First-principles data

Calculations on Ba2LaTaO6 (C2/m) with r²SCAN yield an electron density of states mass of 1.7 m_e, an effective density of conduction states at 300 K of 5.7e+19 per cm³, a distance to the next conduction band of 0.11 eV, a hole mass of 2.9 m_e, a hole density of states mass of 8.7 m_e and an effective density of valence states at 300 K of 6.4e+20 per cm³.